## Au-Ag-Cu compound AuAgCu2 (space group Pmmm), neutral Cu_{Ag} defect, 32 atoms/cell
optPBE-vdW results
average DOS within approximately ±0.4 eV of the Fermi level: 0.275 states/eV per atom

## Zn-Ga-Al compound Zn3Ga3Al (space group R-3)
HSE06 hybrid DFT results
average DOS within approximately ±0.4 eV of the Fermi level: 0.241 states/eV per atom

## Pd-Au-In compound PdAu2In (space group P4/mmm), neutral V_{Pd} defect, 32 atoms/cell
HSE06 hybrid DFT results
average DOS within approximately ±0.4 eV of the Fermi level: 0.318 states/eV per atom

## SnSi3C2Ge2 (space group Pm), neutral Si vacancy (site 3 of 6), 32-atom cell
r2SCAN meta-GGA results
average DOS within approximately ±0.4 eV of the Fermi level: 0.149 states/eV per atom

## barium disilicide (BaSi2) (space group P6/mmm), Cs_{Ba} defect, with 12.5% cesium
r²SCAN-L results
average DOS within approximately ±0.4 eV of the Fermi level: 0.523 states/eV per atom

## Pt-In-Ga compound Pt5In2Ga (space group Pbam)
r²SCAN+rVV10 results
average DOS within approximately ±0.4 eV of the Fermi level: 0.301 states/eV per atom

## niobium tungsten carbide (Nb3WC4) (space group R-3m)
HSE06 hybrid DFT results
average DOS within approximately ±0.4 eV of the Fermi level: 0.296 states/eV per atom

## LaCuO3 (space group R-3c), Sc substituting for La, 1 in 8
r2SCAN meta-GGA results
average DOS within approximately ±0.4 eV of the Fermi level: 0.255 states/eV per atom

## palladium bromide (PdBr2) (space group P4_2/mnm), Se_{Br} defect, with 6.25% selenium
DFT-LDA results
average DOS within approximately ±0.4 eV of the Fermi level: 0.537 states/eV per atom

## AgCuIn4 (space group Cccm), neutral In vacancy (site 2 of 2), 36-atom cell
SOGGA results
average DOS within approximately ±0.4 eV of the Fermi level: 0.360 states/eV per atom

## Zr-Ti-Mo-Cu compound ZrTiMoCu (space group F-43m), Hf_{Ti} defect, site fraction 1/8
HSE06 hybrid DFT results
average DOS within approximately ±0.4 eV of the Fermi level: 0.604 states/eV per atom

## zirconium titanium nitride (Zr3TiN4) (space group Cmmm), neutral V_{N} defect (next to 2 Ti and 4 Zr), 32 atoms/cell
r2SCAN meta-GGA results
average DOS within approximately ±0.4 eV of the Fermi level: 0.360 states/eV per atom

## W3Si5C8 (space group Pm), P substituting for C (site 7 of 8), 1 in 16
HSE06 hybrid DFT results
remark: doubtful: the cell isn't fully relaxed
average DOS within approximately ±0.4 eV of the Fermi level: 0.204 states/eV per atom

## palladium telluride (Pd2Te3) (space group R-3), neutral V_{Pd} defect (8-fold site), 40 atoms/cell
GGA-PBEsol results
average DOS within approximately ±0.4 eV of the Fermi level: 0.500 states/eV per atom

## Ni-Au-Cu compound NiAu5Cu6 (space group Cmmm), neutral V_{Au} defect (site 2 of 3), 36 atoms/cell
N12 results
average DOS within approximately ±0.4 eV of the Fermi level: 0.351 states/eV per atom

## Co-Ni-Cu compound CoNi4Cu3 (space group P2/m)
r2SCAN meta-GGA results
average DOS within approximately ±0.4 eV of the Fermi level: 0.987 states/eV per atom
spin polarization ratio near the Fermi energy: -60.60 %
max. atomic spin moment ms: 2.059 μB

## Ca4Pd3PtIn2 (space group P1)
HSE06 hybrid DFT results
average DOS within approximately ±0.4 eV of the Fermi level: 0.321 states/eV per atom
E_mix (ref. Ca2Pt2In and Ca2Pd2In, both C2/c): -1.602 meV per atom

## Ru-Pt-Ni-Al compound RuPtNi2Al4 (space group P4/mmm)
AM05 results
average DOS within approximately ±0.4 eV of the Fermi level: 0.389 states/eV per atom

## Mo-Al compound Mo3Al8 (space group C2/m), Li_{Al} defect (site 4 of 4), site fraction 1/24
TM results
average DOS within approximately ±0.4 eV of the Fermi level: 0.318 states/eV per atom

## Ba-Au-Zn-Ga compound Ba2Au4Zn3Ga (space group P-4m2), neutral Au_{Zn} defect (5-fold site), 30 atoms/cell
HSEsol results
average DOS within approximately ±0.4 eV of the Fermi level: 0.378 states/eV per atom

## Mg-Pb-Nb-Ir compound Mg5PbNb2Ir8 (space group P4/mmm), dopants on mutually distant sites
mBEEF results
remark: doubtful: the average over energy may be far from the value at the Fermi level itself, and can even change the other way
average DOS within approximately ±0.4 eV of the Fermi level: 0.386 states/eV per atom

## Ir3Pt (space group P4/mmm), Fe substituting for Pt, 1 in 8
PBEsol+SOC results
average DOS within approximately ±0.4 eV of the Fermi level: 1.055 states/eV per atom
M_tot per cell: 3.207 μB
max. atomic spin moment ms: 2.836 μB
largest orbital moment magnitude on any atom: 0.045 μB

## MoPt4Ni3 (space group C2/m)
GGA-PBEsol results
remark: doubtful: it relaxed to a cell whose proportions differ from the given one's by over 8%
average DOS within approximately ±0.4 eV of the Fermi level: 1.350 states/eV per atom
spin polarization ratio near the Fermi energy: -9.89 %
max. atomic spin moment ms: 0.274 μB

## cobalt copper chromium sulfide (CoCuCrS4) (space group P222)
optPBE-vdW results
average DOS within approximately ±0.4 eV of the Fermi level: 0.502 states/eV per atom
spin polarization ratio near the Fermi energy: -57.51 %
max. atomic spin moment ms: 1.491 μB
E_mix (ref. Cu2CrS4 and Co2CrS4, both P-42m): 6.961 meV per atom